First-principles data

compound	case	method	remark	free-surface segregation energy from a substitutional site in bulk Ag (negative if bound) (solute at its most stable site on either fracture surface) [eV]
Cl at the Σ11 (113)[1-10] symmetric tilt grain boundary in fcc Ag	one solute atom per 0.70 nm²	r2SCAN	not checked against measurements	-2.07